ZnInSb in Pnma | r²SCAN+rVV10 | ε2 at 3 eV excluding the intraband (Drude) term: 19 | ε2 at 5 eV excluding the intraband (Drude) term: 3.8
Ti4GaGe7 in I-4m2 | r2SCAN | ε2 at 0.5 eV excluding the intraband (Drude) term: 41 | ε2 at 0.75 eV excluding the intraband (Drude) term: 41 | ε2 at 1 eV excluding the intraband (Drude) term: 38 | ε2 at 1.25 eV excluding the intraband (Drude) term: 33 | ε2 at 1.5 eV excluding the intraband (Drude) term: 28 | ε2 at 2 eV excluding the intraband (Drude) term: 28
Pd2Cu3Au3 in Immm | r2SCAN | ε2 at 0.5 eV excluding the intraband (Drude) term: 55 | ε2 at 0.75 eV excluding the intraband (Drude) term: 25 | ε2 at 1 eV excluding the intraband (Drude) term: 21 | ε2 at 1.25 eV excluding the intraband (Drude) term: 21 | ε2 at 1.5 eV excluding the intraband (Drude) term: 18 | ε2 at 2 eV excluding the intraband (Drude) term: 14
YSc2P3 in P-3m1 | r2SCAN | ε2 at 0.5 eV excluding the intraband (Drude) term: 1.7 | ε2 at 0.75 eV excluding the intraband (Drude) term: 0.32 | ε2 at 1 eV excluding the intraband (Drude) term: 4.9 | ε2 at 1.25 eV excluding the intraband (Drude) term: 15 | ε2 at 1.5 eV excluding the intraband (Drude) term: 15 | ε2 at 2 eV excluding the intraband (Drude) term: 12
V4Mo5Cr in P4/mmm | r2SCAN | ε2 at 3 eV excluding the intraband (Drude) term: 25 | ε2 at 5 eV excluding the intraband (Drude) term: 15
MnFeRuGe in F-43m | r2SCAN | ε2 at 0.5 eV excluding the intraband (Drude) term: 68 | ε2 at 0.75 eV excluding the intraband (Drude) term: 46 | ε2 at 1 eV excluding the intraband (Drude) term: 31 | ε2 at 1.25 eV excluding the intraband (Drude) term: 21 | ε2 at 1.5 eV excluding the intraband (Drude) term: 23 | ε2 at 2 eV excluding the intraband (Drude) term: 20
Y4Ni2Ge4Bi in C2/m | r2SCAN | ε2 at 3 eV excluding the intraband (Drude) term: 14 | ε2 at 5 eV excluding the intraband (Drude) term: 9.0
La3CuN in Pnma | r2SCAN | ε2 at 0.5 eV excluding the intraband (Drude) term: 56 | ε2 at 0.75 eV excluding the intraband (Drude) term: 40 | ε2 at 1 eV excluding the intraband (Drude) term: 34 | ε2 at 1.25 eV excluding the intraband (Drude) term: 27 | ε2 at 1.5 eV excluding the intraband (Drude) term: 21 | ε2 at 2 eV excluding the intraband (Drude) term: 14
LaPd2Zn9 in I41/amd | r2SCAN | ε2 at 3 eV excluding the intraband (Drude) term: 11 | ε2 at 5 eV excluding the intraband (Drude) term: 5.9
SnN2Te2 in C2/m | r²SCAN+rVV10 | ε2 at 0.5 eV excluding the intraband (Drude) term: 1.3 | ε2 at 0.75 eV excluding the intraband (Drude) term: 1.9 | ε2 at 1 eV excluding the intraband (Drude) term: 1.6 | ε2 at 1.25 eV excluding the intraband (Drude) term: 2.2 | ε2 at 1.5 eV excluding the intraband (Drude) term: 2.2 | ε2 at 2 eV excluding the intraband (Drude) term: 4.8
Zr2Pt9Sn in P4/mmm | r2SCAN | ε2 at 0.5 eV excluding the intraband (Drude) term: 10 | ε2 at 0.75 eV excluding the intraband (Drude) term: 14 | ε2 at 1 eV excluding the intraband (Drude) term: 22 | ε2 at 1.25 eV excluding the intraband (Drude) term: 43 | ε2 at 1.5 eV excluding the intraband (Drude) term: 35 | ε2 at 2 eV excluding the intraband (Drude) term: 35
Zr6C4Sb in Cmcm | r2SCAN | ε2 at 0.5 eV excluding the intraband (Drude) term: 52 | ε2 at 0.75 eV excluding the intraband (Drude) term: 37 | ε2 at 1 eV excluding the intraband (Drude) term: 27 | ε2 at 1.25 eV excluding the intraband (Drude) term: 20 | ε2 at 1.5 eV excluding the intraband (Drude) term: 17 | ε2 at 2 eV excluding the intraband (Drude) term: 15
Sr3La2N4 in C2/m | r2SCAN | ε2 at 0.5 eV excluding the intraband (Drude) term: 5.0 | ε2 at 0.75 eV excluding the intraband (Drude) term: 3.6 | ε2 at 1 eV excluding the intraband (Drude) term: 5.3 | ε2 at 1.25 eV excluding the intraband (Drude) term: 4.7 | ε2 at 1.5 eV excluding the intraband (Drude) term: 3.1 | ε2 at 2 eV excluding the intraband (Drude) term: 3.9
Pd6Sn2Ge in P-62m | r2SCAN | ε2 at 3 eV excluding the intraband (Drude) term: 10 | ε2 at 5 eV excluding the intraband (Drude) term: 6.8
La2NbIr3Ge4 in P-4m2 | r2SCAN | ε2 at 3 eV excluding the intraband (Drude) term: 12 | ε2 at 5 eV excluding the intraband (Drude) term: 9.2
Mg3Zn11 in Immm | r2SCAN | ε2 at 0.5 eV excluding the intraband (Drude) term: 113 | ε2 at 0.75 eV excluding the intraband (Drude) term: 72 | ε2 at 1 eV excluding the intraband (Drude) term: 54 | ε2 at 1.25 eV excluding the intraband (Drude) term: 38 | ε2 at 1.5 eV excluding the intraband (Drude) term: 31 | ε2 at 2 eV excluding the intraband (Drude) term: 27